Relaxed structures from a DFT study of Na on Al's site at the threading mixed (a+c) dislocation in AlN (P63mc)

They can include metastable forms and reference structures, such as a clean host or a free molecule. Learned potentials proposed many of the starting structures, and made any amorphous part.

The defect in the dipole's cell (Al335N336Na, net moment 2 μB), relaxed in r2SCAN:
672
Lattice="18.421 -18.8895 1.8583 18.7425 18.8895 -2.6399 0 0 9.9566" pbc="T T T"
N 16.7 11.748 -1.472
N 22.903 11.674 -1.548
N 19.849 11.951 -1.482
Al 27.494 7.234 -1.41
N 15.284 14.517 -1.375
Al 25.967 9.864 -1.272
N 21.576 14.43 -1.282
N 18.435 14.471 -1.249
Al 24.443 7.203 -1.085
Al 13.473 9.95 -1.147
Al 26.072 4.576 -1.045
Al 15.105 7.201 -1.007
Al 16.62 9.908 -0.953
Al 22.952 9.909 -0.989
Al 24.473 12.54 -1.025
N 20.374 17.117 -0.983
N 17.283 17.178 -0.978
Al 21.381 7.117 -0.897
Al 18.213 7.182 -0.893
Na 19.811 9.857 -0.949
Al 15.133 12.663 -0.942
Al 27.891 2.029 -0.767
Al 16.819 4.483 -0.797
Al 19.949 4.498 -0.773
Al 23.045 4.49 -0.84
Al 18.294 12.637 -0.8
Al 21.414 12.626 -0.824
Al 34.482 0.986 -0.654
Al 31.4 1.251 -0.68
Al 24.851 1.84 -0.669
Al 18.68 1.805 -0.577
Al 21.769 1.807 -0.599
Al 20.057 15.301 -0.588
Al 16.926 15.361 -0.608
Al 29.574 -0.487 -0.517
Al 23.592 -0.885 -0.373
Al 26.664 -0.806 -0.377
N 31.871 4.677 -0.305
Al 18.887 18.021 -0.283
Al 25.46 -3.565 -0.096
Al 9.439 0.454 -0.075
Al 33.413 3.706 -0.098
N 30.384 -4.278 -0.011
N 7.094 4.417 -0.014
Al 28.648 -3.456 0.127
Al 6.548 0.781 0.051
Al 3.487 0.87 0.057
Al 27.191 -6.241 0.198
Al 13.183 -3.687 0.236
N 28.984 4.64 0.329
N 8.835 7.104 0.308
Al 5.428 3.539 0.387
N 10.375 4.271 0.482
N 27.441 7.25 0.47
N 10.403 9.924 0.467
Al 30.354 -6.121 0.555
N 8.724 -4.662 0.632
Al 8.619 3.436 0.602
N 25.903 9.884 0.612
Al 11.773 -6.375 0.71
Al 30.555 3.865 0.728
Al 7.196 6.21 0.704
N 11.963 7.119 0.657
N 7.181 -7.271 0.789
N 26.054 4.558 0.835
N 24.414 7.211 0.801
N 13.508 9.953 0.773
N 32.623 -1.578 0.897
Al 29.021 6.398 0.887
N 15.122 7.192 0.91
N 22.853 9.894 0.892
N 24.417 12.566 0.863
Al 10.267 -9.021 0.976
Al 10.28 -3.872 1.001
N 13.677 4.408 0.965
Al 10.362 6.126 1.046
N 18.259 7.196 1.019
N 21.366 7.196 0.987
Al 27.479 9.006 1.041
N 16.648 9.931 0.966
N 15.149 12.681 0.969
Al 32.215 -3.404 1.091
N 27.937 1.954 1.116
N 16.852 4.479 1.111
N 19.974 4.496 1.127
N 23.047 4.497 1.05
N 18.278 12.642 1.109
N 21.381 12.62 1.078
Al 8.754 -6.41 1.202
N 5.826 -4.562 1.162
N 31.417 1.395 1.217
N 24.875 1.818 1.23
Al 11.931 8.976 1.203
N 34.487 1.045 1.252
N 12.503 1.608 1.328
N 15.607 1.751 1.315
N 18.705 1.79 1.326
N 21.793 1.794 1.302
Al 25.986 6.344 1.307
N 19.779 9.913 1.29
N 20.011 15.333 1.316
N 16.894 15.376 1.296
N 29.55 -0.527 1.354
Al 27.625 3.744 1.391
Al 13.553 6.257 1.418
Al 24.421 8.984 1.37
Al 13.514 11.79 1.365
N 7.792 -1.963 1.495
N 20.529 -0.915 1.538
N 23.611 -0.905 1.526
N 26.672 -0.839 1.516
Al 12.159 3.437 1.541
Al 22.938 6.293 1.543
Al 15.061 9.024 1.457
Al 22.91 11.67 1.539
N 4.724 -1.817 1.599
N 11.316 -1.336 1.63
N 14.352 -1.004 1.636
N 17.442 -0.927 1.572
Al 34.247 -0.786 1.597
Al 24.621 3.625 1.644
Al 16.7 6.3 1.593
Al 19.826 6.302 1.629
Al 18.169 8.991 1.594
Al 21.37 8.971 1.588
Al 16.686 11.735 1.588
N 18.843 18.059 1.616
N 22.321 -14.386 1.71
N 19.203 -14.337 1.724
Al 7.39 -3.744 1.726
N 22.351 -3.622 1.743
Al 31.311 -0.506 1.746
Al 15.317 3.571 1.718
Al 19.826 11.752 1.675
Al 15.254 14.463 1.688
N 19.25 -3.62 1.76
N 25.484 -3.593 1.812
N 9.414 0.488 1.789
Al 18.448 3.603 1.776
Al 21.548 3.602 1.753
N 33.386 3.789 1.773
Al 18.428 14.415 1.815
Al 21.541 14.381 1.796
Al 18.83 -17.977 1.938
N 16.15 -14.268 1.881
N 20.932 -11.685 1.874
N 24.08 -11.733 1.934
N 22.551 -9.018 1.941
N 20.944 -6.319 1.883
N 24.07 -6.32 1.925
N 16.179 -3.64 1.867
N 6.558 0.824 1.941
Al 23.378 0.912 1.944
Al 26.479 0.993 1.883
Al 29.574 1.384 1.913
N 17.836 -11.644 1.972
N 19.433 -8.992 1.962
N 17.847 -6.312 1.965
Al 4.402 -3.62 1.979
N 28.668 -3.469 2.024
Al 14.127 0.826 2.011
N 3.505 0.904 1.956
Al 17.198 0.889 1.993
Al 20.285 0.898 1.978
Al 33.031 2.009 2.026
N 16.345 -8.981 2.133
N 25.695 -9.023 2.065
N 27.219 -6.256 2.108
N 13.156 -3.763 2.103
Al 17.27 17.131 2.097
Al 20.351 17.082 2.093
Al 20.728 -15.295 2.211
N 14.769 -11.609 2.246
N 14.782 -6.345 2.187
Al 19.022 -1.809 2.214
Al 22.108 -1.805 2.192
Al 25.201 -1.764 2.207
Al 28.296 -1.627 2.208
Al 11.174 0.522 2.175
Al 17.66 -15.257 2.29
Al 15.949 -1.831 2.285
Al 9.481 -1.477 2.33
Al 6.34 -1.009 2.276
Al 3.231 -0.916 2.329
N 5.45 3.576 2.294
Al 22.474 -12.615 2.426
N 13.271 -8.975 2.449
Al 20.821 -4.509 2.384
Al 23.942 -4.498 2.411
Al 12.898 -1.974 2.396
Al 19.374 -12.58 2.451
Al 20.986 -9.902 2.516
Al 19.41 -7.2 2.53
Al 22.512 -7.211 2.502
N 30.403 -6.127 2.478
Al 17.746 -4.51 2.458
N 8.633 3.44 2.492
N 30.416 3.71 2.5
Al 16.319 -12.536 2.64
Al 17.904 -9.879 2.621
Al 24.107 -9.928 2.562
Al 25.652 -7.192 2.61
N 11.72 -6.347 2.589
Al 27.121 -4.409 2.562
Al 8.19 1.598 2.648
N 7.223 6.228 2.613
N 11.728 -11.599 2.667
Al 16.349 -7.205 2.695
Al 14.722 -4.555 2.656
Al 5.106 1.747 2.653
Al 2.02 1.807 2.654
Al 27.245 -9.943 2.758
N 10.15 -3.665 2.773
Al 31.96 4.61 2.808
N 28.96 6.362 2.767
Al 14.844 -9.857 2.881
N 10.209 -8.997 2.857
Al 28.8 -7.114 2.872
N 27.429 8.981 2.923
Al 13.298 -12.486 3.038
Al 13.301 -7.211 3.012
N 32.162 -3.424 2.971
Al 7.098 4.378 3.048
N 10.417 6.126 2.969
N 8.694 -6.362 3.081
Al 11.708 -4.559 3.105
Al 30.427 -4.293 3.077
N 11.967 8.962 3.119
N 25.931 6.313 3.193
Al 11.793 -9.856 3.266
N 27.525 3.672 3.256
N 13.581 6.241 3.33
N 24.378 8.968 3.254
N 13.541 11.796 3.282
N 12.14 3.446 3.433
Al 29.093 4.618 3.446
N 22.896 6.274 3.433
Al 8.807 7.091 3.369
N 15.084 9.018 3.368
N 22.898 11.666 3.423
Al 10.268 -7.249 3.451
N 34.213 -0.753 3.488
N 24.556 3.587 3.534
N 16.702 6.29 3.497
N 19.814 6.283 3.523
N 18.205 9.005 3.504
N 21.324 8.978 3.483
Al 10.378 9.916 3.529
N 16.7 11.751 3.495
N 7.287 -3.663 3.592
N 31.292 -0.52 3.616
N 15.296 3.552 3.624
Al 10.42 4.298 3.567
Al 27.49 7.235 3.569
N 19.828 11.719 3.575
N 15.289 14.513 3.604
N 18.417 3.58 3.679
N 21.504 3.574 3.651
Al 11.947 7.127 3.718
Al 25.946 9.859 3.706
N 18.456 14.435 3.719
N 21.552 14.393 3.689
N 18.844 -17.938 3.84
Al 8.839 -4.624 3.751
N 23.329 0.875 3.845
N 26.431 0.949 3.785
N 29.532 1.328 3.802
Al 13.492 9.947 3.831
Al 7.224 -7.253 3.887
N 4.33 -3.586 3.871
N 14.101 0.792 3.905
N 17.164 0.856 3.891
N 20.243 0.866 3.879
N 33.02 2.056 3.905
Al 26.07 4.578 3.934
Al 24.437 7.208 3.896
Al 32.626 -1.649 3.967
Al 13.653 4.451 4.026
Al 15.107 7.204 3.98
Al 16.634 9.931 4.034
Al 22.893 9.888 3.97
Al 24.465 12.529 3.956
Al 15.133 12.664 4.04
N 20.377 17.106 3.996
N 17.29 17.164 4
N 20.744 -15.265 4.113
N 18.982 -1.841 4.112
N 22.071 -1.837 4.093
N 25.169 -1.802 4.108
N 28.257 -1.685 4.104
N 11.155 0.551 4.05
Al 23.039 4.51 4.134
Al 18.252 7.196 4.088
Al 21.366 7.176 4.055
Al 19.772 9.905 4.087
N 17.664 -15.221 4.185
N 15.908 -1.869 4.181
N 9.425 -1.378 4.231
N 6.283 -0.959 4.178
N 3.178 -0.873 4.23
Al 27.89 2.03 4.211
Al 16.83 4.506 4.179
Al 19.955 4.508 4.208
Al 18.283 12.618 4.18
Al 21.413 12.588 4.153
N 19.373 -12.558 4.347
N 22.486 -12.591 4.328
Al 5.834 -4.589 4.261
N 20.792 -4.531 4.284
N 23.927 -4.519 4.318
N 12.879 -2.028 4.274
Al 34.48 0.989 4.326
Al 31.399 1.251 4.3
Al 24.849 1.845 4.308
N 20.981 -9.893 4.415
N 19.385 -7.208 4.426
N 22.503 -7.217 4.406
N 17.704 -4.537 4.351
Al 12.504 1.674 4.399
Al 15.59 1.785 4.389
Al 18.681 1.81 4.401
Al 21.77 1.812 4.379
Al 16.942 15.343 4.368
Al 20.058 15.291 4.397
N 16.303 -12.509 4.526
N 17.882 -9.87 4.513
N 24.118 -9.922 4.469
N 25.661 -7.204 4.523
N 14.661 -4.59 4.54
N 27.119 -4.443 4.478
Al 29.573 -0.486 4.461
N 8.14 1.659 4.539
Al 17.36 -17.032 4.566
N 16.306 -7.217 4.584
Al 7.738 -2.039 4.594
Al 17.426 -0.902 4.649
Al 20.509 -0.896 4.615
Al 23.592 -0.883 4.605
Al 26.663 -0.805 4.601
N 1.976 1.848 4.554
N 5.065 1.792 4.552
N 27.273 -9.953 4.674
Al 4.69 -1.858 4.678
Al 11.288 -1.214 4.725
Al 14.34 -0.959 4.711
N 31.871 4.678 4.673
Al 18.89 18.015 4.695
Al 19.242 -14.369 4.807
Al 22.342 -14.414 4.784
N 14.805 -9.861 4.766
N 28.832 -7.133 4.79
Al 19.237 -3.601 4.839
Al 22.332 -3.603 4.817
N 13.253 -12.499 4.915
N 13.243 -7.238 4.896
Al 25.461 -3.565 4.882
Al 9.44 0.455 4.903
Al 33.413 3.707 4.881
Al 16.21 -14.307 4.974
Al 20.948 -11.697 4.952
Al 24.076 -11.745 5.003
Al 19.445 -8.989 5.044
Al 22.547 -9.015 5.015
Al 17.853 -6.298 5.049
Al 20.937 -6.306 4.961
Al 24.053 -6.305 4.998
N 11.623 -4.637 4.974
N 30.385 -4.281 4.968
Al 16.178 -3.613 4.952
Al 6.548 0.782 5.03
Al 3.487 0.872 5.036
N 7.094 4.417 4.964
Al 17.872 -11.657 5.059
N 11.744 -9.878 5.147
Al 25.677 -9.023 5.132
Al 28.649 -3.457 5.106
Al 16.374 -8.979 5.222
Al 27.193 -6.242 5.176
Al 13.182 -3.686 5.214
Al 14.826 -11.629 5.34
N 10.208 -7.28 5.33
Al 14.804 -6.324 5.282
N 28.984 4.64 5.307
N 8.836 7.103 5.286
Al 5.428 3.54 5.365
N 27.442 7.249 5.448
N 10.403 9.923 5.445
Al 13.316 -8.987 5.544
Al 30.356 -6.123 5.535
N 10.375 4.271 5.46
N 8.72 -4.666 5.612
Al 8.619 3.436 5.58
N 11.964 7.118 5.636
N 25.908 9.883 5.589
Al 11.772 -6.375 5.689
Al 30.555 3.866 5.705
Al 7.196 6.21 5.682
N 13.511 9.95 5.746
Al 11.789 -11.626 5.766
N 7.175 -7.274 5.768
N 26.055 4.557 5.814
N 24.416 7.21 5.783
N 22.874 9.899 5.85
N 24.42 12.565 5.843
N 32.625 -1.58 5.874
N 13.677 4.407 5.943
Al 29.022 6.398 5.865
N 15.125 7.19 5.893
N 21.367 7.172 5.939
N 16.644 9.933 5.926
N 15.149 12.678 5.949
Al 10.262 -9.021 5.955
Al 10.277 -3.877 5.98
N 23.049 4.496 6.026
Al 10.362 6.126 6.025
N 18.268 7.18 5.975
Al 27.481 9.006 6.016
N 19.776 9.901 6.016
N 21.389 12.608 6.034
N 5.82 -4.57 6.141
Al 32.222 -3.404 6.071
N 27.938 1.953 6.094
N 16.851 4.479 6.084
N 19.975 4.493 6.109
N 18.271 12.631 6.07
Al 8.749 -6.414 6.181
N 34.49 1.039 6.231
N 31.419 1.393 6.195
N 24.875 1.817 6.207
Al 11.933 8.976 6.18
N 29.551 -0.528 6.332
N 12.503 1.607 6.307
N 15.607 1.751 6.292
N 18.704 1.79 6.303
N 21.794 1.793 6.28
Al 25.987 6.343 6.286
Al 24.423 8.987 6.341
Al 13.515 11.787 6.343
N 20.011 15.322 6.298
N 16.902 15.366 6.27
Al 27.625 3.743 6.37
Al 13.554 6.256 6.399
Al 15.066 9.025 6.444
Al 21.353 8.976 6.443
N 17.318 -16.99 6.464
N 7.79 -1.966 6.473
N 17.442 -0.928 6.55
N 20.529 -0.915 6.516
N 23.612 -0.905 6.504
N 26.672 -0.839 6.494
Al 12.16 3.436 6.52
Al 22.933 6.293 6.514
Al 22.913 11.664 6.513
N 4.719 -1.828 6.578
N 11.317 -1.335 6.609
N 14.353 -1.004 6.613
Al 34.251 -0.795 6.573
Al 24.62 3.625 6.619
Al 16.71 6.301 6.579
Al 19.831 6.302 6.607
Al 18.185 8.989 6.565
Al 16.689 11.728 6.574
Al 19.829 11.718 6.637
N 18.845 18.055 6.592
N 22.32 -14.385 6.689
N 19.203 -14.336 6.702
Al 7.383 -3.747 6.704
N 19.25 -3.62 6.738
N 22.351 -3.622 6.721
Al 31.312 -0.508 6.724
Al 15.318 3.571 6.696
Al 21.55 3.601 6.73
Al 15.258 14.462 6.665
N 16.179 -3.64 6.845
N 25.484 -3.593 6.79
N 9.413 0.486 6.767
Al 18.446 3.602 6.752
N 33.388 3.786 6.751
Al 18.433 14.397 6.806
Al 21.539 14.365 6.78
Al 18.829 -17.974 6.917
N 16.15 -14.267 6.859
N 20.932 -11.685 6.852
N 24.08 -11.733 6.912
N 19.433 -8.992 6.941
N 22.551 -9.018 6.919
N 17.847 -6.311 6.944
N 20.944 -6.319 6.861
N 24.07 -6.32 6.904
N 6.556 0.821 6.919
N 3.506 0.901 6.934
Al 23.378 0.912 6.921
Al 26.479 0.993 6.861
Al 29.576 1.383 6.891
N 17.836 -11.643 6.951
N 25.695 -9.023 7.043
Al 4.388 -3.637 6.953
N 28.669 -3.47 7.003
Al 14.128 0.826 6.989
Al 17.198 0.888 6.97
Al 20.285 0.898 6.956
Al 33.033 2.006 7.003
N 16.346 -8.981 7.111
N 27.22 -6.256 7.086
N 13.157 -3.763 7.081
Al 17.273 17.124 7.075
Al 20.352 17.077 7.072
Al 20.728 -15.294 7.189
N 14.769 -11.608 7.225
N 14.783 -6.344 7.165
Al 19.022 -1.809 7.192
Al 22.108 -1.805 7.17
Al 25.202 -1.764 7.185
Al 28.296 -1.627 7.187
Al 11.173 0.521 7.154
Al 17.66 -15.256 7.269
Al 15.949 -1.831 7.263
Al 9.481 -1.48 7.307
Al 6.338 -1.014 7.253
Al 3.232 -0.921 7.307
N 5.45 3.575 7.272
Al 19.374 -12.579 7.429
Al 22.474 -12.615 7.404
N 13.272 -8.975 7.428
Al 17.746 -4.51 7.436
Al 20.821 -4.509 7.363
Al 23.942 -4.497 7.389
Al 12.898 -1.973 7.373
Al 20.986 -9.901 7.494
Al 24.107 -9.928 7.54
Al 19.41 -7.2 7.508
Al 22.512 -7.211 7.48
N 30.404 -6.128 7.457
Al 27.121 -4.409 7.54
N 8.632 3.439 7.47
N 30.417 3.708 7.476
Al 16.32 -12.535 7.618
N 11.728 -11.599 7.645
Al 17.904 -9.879 7.599
Al 25.652 -7.192 7.588
N 11.721 -6.346 7.567
Al 14.723 -4.555 7.634
Al 8.189 1.596 7.626
Al 5.105 1.745 7.631
Al 2.021 1.804 7.632
N 7.223 6.228 7.591
Al 27.245 -9.943 7.735
Al 16.349 -7.205 7.674
N 28.962 6.361 7.745
N 10.212 -8.997 7.835
N 10.151 -3.664 7.75
Al 31.961 4.607 7.785
Al 14.844 -9.856 7.859
Al 28.8 -7.115 7.85
N 32.164 -3.425 7.949
N 10.414 6.125 7.947
N 27.438 8.979 7.9
Al 13.298 -12.485 8.016
Al 13.302 -7.211 7.99
Al 7.097 4.378 8.026
N 8.695 -6.362 8.059
Al 11.709 -4.557 8.083
Al 30.429 -4.293 8.054
N 11.955 8.963 8.096
Al 11.795 -9.856 8.244
N 27.527 3.67 8.234
N 25.936 6.309 8.172
N 24.408 8.966 8.232
N 13.573 6.236 8.308
Al 8.806 7.091 8.346
N 21.604 8.814 8.307
N 15.04 9.019 8.35
N 13.535 11.799 8.26
Al 10.269 -7.249 8.429
N 12.138 3.444 8.412
Al 29.095 4.616 8.424
N 22.911 6.246 8.411
N 17.992 8.864 8.393
N 34.216 -0.759 8.464
N 24.561 3.58 8.511
Al 10.419 4.298 8.545
N 16.678 6.239 8.482
N 19.809 6.281 8.514
Al 10.371 9.917 8.506
N 7.287 -3.663 8.569
N 31.293 -0.522 8.595
N 15.287 3.534 8.603
N 21.504 3.568 8.631
Al 8.84 -4.623 8.728
N 18.413 3.57 8.657
Al 11.943 7.128 8.695
N 18.845 -17.943 8.818
N 4.325 -3.594 8.843
N 23.33 0.873 8.823
N 26.432 0.947 8.764
N 29.533 1.327 8.78
Al 7.226 -7.254 8.864
Al 32.628 -1.649 8.945
N 14.098 0.785 8.884
N 17.162 0.852 8.87
N 20.242 0.863 8.857
N 33.021 2.054 8.882
N 11.154 0.55 9.029
Al 13.652 4.448 9.003
N 20.745 -15.267 9.091
N 18.981 -1.843 9.091
N 22.071 -1.838 9.071
N 25.169 -1.803 9.086
N 28.257 -1.686 9.082
N 17.665 -15.223 9.163
Al 5.833 -4.589 9.236
N 15.907 -1.871 9.16
N 9.425 -1.379 9.209
N 6.281 -0.962 9.155
N 3.178 -0.876 9.207
N 19.373 -12.559 9.325
N 22.486 -12.592 9.307
N 17.703 -4.538 9.33
N 20.792 -4.531 9.263
N 23.926 -4.519 9.296
N 12.878 -2.03 9.252
N 20.98 -9.893 9.394
N 24.116 -9.922 9.447
N 19.385 -7.208 9.404
N 22.503 -7.217 9.384
Al 12.503 1.672 9.377
Al 15.586 1.776 9.368
Al 17.362 -17.035 9.544
N 16.303 -12.511 9.504
N 17.883 -9.871 9.491
N 25.66 -7.204 9.501
N 14.661 -4.591 9.518
N 27.119 -4.442 9.456
N 8.139 1.658 9.516
N 1.977 1.847 9.531
N 5.064 1.791 9.53
N 16.306 -7.217 9.562
Al 7.738 -2.04 9.571
Al 17.425 -0.904 9.628
Al 20.508 -0.899 9.594
N 27.269 -9.953 9.652
N 14.806 -9.862 9.744
Al 4.688 -1.862 9.654
Al 11.288 -1.215 9.702
Al 14.338 -0.962 9.69
Al 19.242 -14.37 9.785
Al 22.342 -14.415 9.763
N 28.83 -7.132 9.769
Al 19.237 -3.602 9.817
Al 22.332 -3.603 9.795
N 13.254 -12.501 9.894
Al 20.948 -11.698 9.931
N 13.244 -7.238 9.874
Al 20.937 -6.306 9.939
Al 16.178 -3.614 9.931
Al 16.211 -14.308 9.952
Al 17.872 -11.658 10.037
Al 24.075 -11.745 9.981
Al 19.445 -8.99 10.022
Al 22.546 -9.015 9.993
Al 17.853 -6.298 10.028
Al 24.052 -6.305 9.977
N 11.624 -4.637 9.951
N 11.748 -9.879 10.125
Al 25.674 -9.023 10.11
Al 16.374 -8.979 10.2
Al 14.827 -11.63 10.318
N 10.211 -7.28 10.308
Al 14.805 -6.324 10.26
Al 13.317 -8.987 10.522
Al 11.791 -11.627 10.744
N 17.319 -16.993 11.441
